| Formula | Symmetry | Method | Cell parameter a [Å] | Cell parameter along the c axis [Å] | ρ_calc [g/cm^3] | Average nearest-neighbor distance ⟨d_NN⟩ [Å] | experimental value |
|---|---|---|---|---|---|---|---|
| copper(I) gallium oxide | R3m, rhombohedral | DFT-PBEsol | 3.247 | 15.55 | 5.799 | 1.900 | CuGaO2 (R-3m): density 6.034 g/cm³ (X-ray) |